First-principles data

Formula & Symmetry & System & Method & Remark & Result & experimental value \\
\hline
(0001)-oriented hcp K surface & P6_3/mmc & 15.6 Å film & PBE+D3(BJ) & - & work function 2.4 eV & K (phase not stated): work function 2.3 eV (polycrystal or average over low-index faces) \\
Li3Bi intermetallic & P6_3/mmc & (0001) facet, 8.5 Å film & PBE & - & ionization potential 3.1 eV & Li3Bi (Fm-3m): ionisation energy 3.6 eV (photoemissive threshold) \\
Fe2Ni3 intermetallic & R-3m & neutral missing Ni atom (next to 12 Ni), 35-atom cell & PBE & - & density of states within about 0.4 eV of the Fermi level 1.214 states/eV per atom; spin polarisation near the Fermi level -49.13 %; net spin moment of the cell 48.26 μB; largest spin moment on one atom 2.559 μB & - \\
barium strontium zirconium oxide (BaSr3Zr4O12) & Im-3m & - & rigid-ion Morse (force field) & - & volume 14 Å³ per atom & - \\
(001)-oriented face-centered cubic Cu surface & - & 9.1 Å film & PBE & - & density of states within about 0.2 eV of the Fermi level 0.285 states/eV per atom & - \\
CsNa2 intermetallic & P6_3/mmc & - & MACE-MPA-0 (machine-learned potential) & - & formation energy 0.0 eV per atom & - \\
GaInNSb & R3m & - & PET-OMat-S (machine-learned potential) & - & lowest optical phonon at the zone centre (negative if imaginary) 56.72 cm⁻¹ & - \\
(100)-oriented ordered InP0.4Sb0.6 surface & Imm2 & 4.4 Å film & PBEsol & - & surface energy 0.4 J/m² & - \\
B20 AlPt & P213 & neutral Al-on-Pt antisite, 32-atom cell & PBE & - & density of states within about 0.4 eV of the Fermi level 0.173 states/eV per atom & - \\
2H-SiC & P6_3mc & - & mBJ & - & calculated widest gap near the Fermi level 3.327 eV; calculated gap between filled and empty levels 3.327 eV & band gap 3.3 eV (2H, indirect) \\
SnGe4SeTe4 & Cm & neutral Se-on-Te antisite (site 2 of 4), 30-atom cell & HSE06@PBE & doubtful: the k-points may have missed a band edge, or a crossing of bands & calculated widest gap near the Fermi level 1.040 eV; calculated gap between filled and empty levels 1.040 eV & - \\
Li2CdPd intermetallic & Fm-3m & Ga dopant on a Pd site, 1 in 8 & optB88-vdW & - & density of states within about 0.4 eV of the Fermi level 0.307 states/eV per atom & - \\